triclinic Cr$_{11}$NiS$_{16}$ [P$\bar{1}$, No. 2] by DFT (r2SCAN) → EFG V$_{zz}$ (Ni) -2.62 ×10²¹ V/m², EFG asymmetry parameter η at the Ni site 0.91, absolute value of the nuclear quadrupole coupling constant of nickel 10.3 MHz, position of the highest-frequency peak in the nickel NQR spectrum 5.80 MHz
orthorhombic Cu$_2$MgSr [Pmmn, No. 59] by DFT (r2SCAN) → color coordinate L* 88, a* (CIELAB colour) 0.00, yellowness (b*) 8, CIE 1976 a,b chroma 8
monoclinic CrNa$_2$Sb$_2$S$_6$ [C2/m, No. 12] by DFT (r2SCAN) → Cr 3d orbital occupancy per atom 4.7, barycentre of the filled part of the Cr 3d band referenced to the Fermi energy -2.69 eV, Sb 5s orbital occupancy per atom 1.8, barycentre of the filled part of the Sb 5s band referenced to the Fermi energy -8.63 eV, Sb 5p orbital occupancy per atom 2.3, S 3p orbital occupancy per atom 4.7
tetragonal Ga$_4$IrSc$_5$ [P4/mmm, No. 123], Ir-193 Mossbauer data by DFT (r2SCAN) → isomeric shift of iridium referred to Ir metal 1.31 mm/s
tetragonal Au$_2$ZnGeTe$_4$ [I$\bar{4}$2m, No. 121] by r2SCAN+rVV10 → V/N 29.6 A^3/atom
monoclinic YLa$_3$N$_4$ [P2/c, No. 13] by DFT (r2SCAN) → E$_{hull}$ 44 meV per atom, E$_{coh}$ 5.98 eV/atom, volumetric mass density 6.61 g cm⁻³
monoclinic Y$_3$Ce$_2$LaS$_6$ [C2/m, No. 12] by DFT (r2SCAN) → formation enthalpy -2.33 eV/atom
monoclinic EuCe$_2$Si$_2$S$_8$ [Cc, No. 9] by DFT (r2SCAN) → net magnetic moment μ 0.69 μB/atom
rhombohedral Au$_{12}$Cu$_5$Ca$_2$ [R$\bar{3}$m, No. 166] by DFT (r2SCAN) → color coordinate L* 82, a* (CIELAB colour) 5, yellowness (b*) 10, CIE 1976 a,b chroma 12
hexagonal V$_4$CrS$_8$ [P6$_3$/mmc, No. 194] by DFT (r2SCAN) → nearest-neighbour bond length d(V–S) 2.32 Å, nearest-neighbour bond length d(Cr–S) 2.39 Å
tetragonal Ru$_3$CoY$_2$Si$_4$ [P$\bar{4}$m2, No. 115] by DFT (r2SCAN) → Si 3p orbital occupancy per atom 2.8, barycentre of the filled part of the Si 3p band referenced to the Fermi energy -3.61 eV
RbDy2Ag3Te5 [Cmcm] by r2SCAN+rVV10 → ΔE(VB1–VB2) 0.11 eV